formula	system	functional	density of states within about 0.2 eV of the Fermi level [states/eV per atom]
zirconium tantalum tungsten carbide ZrTa$_{2}$WC$_{4}$	(11$\bar{2}$0)-cut slab, slab thickness of about 8 Å	r²SCAN	0.404